formula & space group & case & functional & result \\
\hline
Mg2Zn4GeO8 & I4/mmm & - & MACE-MPA-0 (machine-learned potential) & polycrystalline transverse sound velocity 3.488 km s⁻¹; elastic-constant Debye temperature TD 527.9 K \\
triclinic Ni₄Pt₅CoFe₂ & No. 1 & - & DFT (r2SCAN) & mean separation ⟨d⟩ between cobalt and its 12 closest neighbors 2.622 Å \\
(100)-oriented monoclinic Sn₂Te₅ surface & No. 12 & 11.7 Å film & DFT (r2SCAN) & ionization potential (IP) 4.84 eV \\
tetragonal AlNiY₂ & No. 123 & - & DFT-PBEsol & average DOS within approximately ±0.4 eV of the Fermi level 0.635 states/eV per atom \\
WNi2 & Immm & neutral W vacancy, 27-atom cell, Ni-rich & DFT (r2SCAN) & formation energy E_f 2.25 eV \\
orthorhombic Al₂InSc₃N₆ & No. 47 & neutral N self-interstitial (Nᵢ), 48-atom cell & DFT (r2SCAN) & total spin moment per cell 1 μ_B; largest single-site spin moment (m_max) 0.213 μ_B \\
(110)-oriented tetragonal Al₅CoIr₄ surface & No. 123 & 6.3 Å film & DFT-PBEsol & average nearest-neighbor distance 2.519 Å; slab thickness between the outermost nuclei 4.415 Å; minimum atomic pair distance r_min 2.387 Å \\
(100)-oriented tetragonal Ir₈V surface & No. 139 & 8.1 Å film & DFT (r2SCAN) & average nearest-neighbor distance 2.591 Å; slab thickness between the outermost nuclei 6.593 Å; minimum atomic pair distance r_min 2.546 Å \\